DFT results

Sr4SSe3 (space group P4/mmm)
functional: SevenNet-0 (machine-learned potential)
mean atomic volume: 30.4 Å^3/atom